First-principles data

crystal  space group  method  remark  harmonic mean of the directional hole effective masses [m_e]
KRhSe2  R3m  TASK  -  1.330
MgSnF6  Fm-3m  r²SCAN+rVV10+SOC  doubtful  2.829
In3Ga4P6As  R3m  DFT (LDA)  -  0.124
BaAu2SnTe2Se2  C2  BEEF-vdW  -  0.852